First-principles data

compound	symmetry	case	theory	remark	result
reaction Ru(cymene)(tmm)(g) + 19 O2(g) → Ru(s) + 14 CO2(g) + 10 H2O(g)	-	cymene: p-cymene, tmm: trimethylenemethane	optB88-vdW//rev-vdW-DF2	this method missed its lab check, putting depositions too far uphill	reaction energy from total electronic energies -78.74 eV; reaction Gibbs energy at 200 °C with all gaseous species at partial pressures of 1 bar -80.68 eV; reaction Gibbs energy at 300 °C with all gaseous species at partial pressures of 1 bar -81.18 eV; reaction Gibbs energy at 400 °C with all gaseous species at partial pressures of 1 bar -81.68 eV
amorphous InGaZnO4 with a low mass density of 4.75 g cm⁻³	-	Ga atom (neighbours O at 1.82, 1.83 and 1.89 Å; H at 1.59 Å; nearest metal In at 3.19 Å; 1.59 Å from the defect) at an O vacancy holding one H (charge +1; as H on metal; the missing O was bonded to 2 In and 1 Ga; nearest metals Ga at 1.8 Å, In at 2.3 Å, In at 2.4 Å, Ga at 3.3 Å and Zn at 3.4 Å)	HSE06 on r2SCAN geometries	such values missed their lab check; a learned potential made the glass	⁷¹Ga quadrupolar coupling constant C_Q 12.9 MHz; quadrupole asymmetry parameter η 0.31
pair of neutral Mg and In atoms in vacuum	-	spin treatment: unrestricted, state: lowest found	scalar-relativistic LDA	unlike r2SCAN's	difference between the numbers of majority- and minority-spin electrons at 1.8 Å 1
W substituting for Ga, with H added, near the a-SiO2/a-InGaZnO4 interface	-	a-InGaZnO4 side of interface 1, d = 6.1 Å	r²SCAN	one site in one model; the passivant doesn't stay bonded at the defect; this method missed its lab check	O–H bond length in charge state +4 1.007 angstrom; harmonic O–H stretching wavenumber in charge state +4 2939 cm-1; anharmonic O-H stretch wavenumber, charge state +4 2503 cm-1; harmonic O-D stretching-mode wavenumber in the +4 charge state 2139 cm-1; anharmonic O-D stretch wavenumber at charge state +4 1917 cm-1
gaseous Si(NMe2)3(hmds)	-	hmds: bis(trimethylsilyl)amido	PBE0-D3(BJ)	-	d_min(Si-N), central atom to ligand 1.722 angstrom; longest Si-N bond length, centre to ligand 1.738 angstrom; intrinsic atomic orbital charge on the central Si 1.48 e; central-atom Si charge from Bader charge analysis 3.15 e
non-crystalline SiO2 with 4.1 surface OH groups per square nanometer	-	reaction Mo(CO)6 → Mo(CO)5* + CO, 10 Pa gas pressure, 1.45 nm² cell	transition-state theory on rev-vdW-DF2//r2SCAN+rVV10	this method missed its lab check on sticking probabilities; one patch of a glass that a learned potential made; the slab has a lower form	log10 of the net rate per site in s⁻¹ at 150 °C, ignoring competing reactions -7.4; log10 of the net rate per site in s⁻¹ at 250 °C, ignoring competing reactions -6.1; log10 of the net rate per site in s⁻¹ at 350 °C, ignoring competing reactions -5.2; log10 of the net rate per site in s⁻¹ at 450 °C, ignoring competing reactions -4.5
Co(iPr-amd)2 adsorbed on Si-terminated CoSi2(111) precovered with 16.1 Si per nm²	-	1.49 nm² cell, iPr-amd: N,N'-diisopropylacetamidinate	r2SCAN+rVV10//rev-vdW-DF2	the same calculation in rev-vdW-DF2 missed its lab check on clean surfaces; may be bound too weakly, as this method favours another spin; it binds differently on the clean surface	change in E_ads with respect to the pristine surface (positive = less strongly bound) 1.44 eV
rutile TiO2	P42/mnm	Al on Ti's site, charge +1, spin 1, about Cs symmetry, nucleus: O with 2 Ti at 1.90 to 2.01 Å and 1 Al at 1.91 Å, 2.68 Å from the atom with the most spin	HSE	-	smallest-magnitude principal value of the ¹⁷O hyperfine tensor -2.02 MHz; ¹⁷O HFC principal value Aii (second largest in magnitude) -7.49 MHz; ¹⁷O A-tensor eigenvalue of largest magnitude -9.31 MHz; core-polarization contribution to the ¹⁷O isotropic hyperfine coupling constant 3.29 MHz